Simulation summary

With PBE0-D3(BJ), we obtain for the gas-phase reaction SnCl2(py) → SnCl2 + pyridine (py: pyridine) (remark: not checked against measurements) a reaction enthalpy for bond cleavage at 298 K of 97.6 kJ mol⁻¹ and a reaction entropy at 298 K and 1 bar of 157 J/(mol K).

With ωB97M-V//PBE0-D3(BJ), we obtain for the gas-phase reaction IrCp(CO)(PF3) → IrCp(CO) + PF3 (remark: not checked against measurements; a ground state's spin is unsure) a reaction enthalpy for bond cleavage at 298 K of 281.2 kJ mol⁻¹, a ΔrG (298 K, 1 bar) of 225 kJ mol⁻¹, a ΔrG (500 K, 1 bar) of 186 kJ mol⁻¹ and a ΔrG (700 K, 1 bar) of 147 kJ mol⁻¹.